When La2Cs2SeSTe2 (Pm, No. 6) is calculated with PET-OMAD-S (machine-learned potential), the enthalpy of mixing ΔH$_{mix}$ from the R3m end members LaCsSeTe and LaCsSTe is 0.716 meV/atom.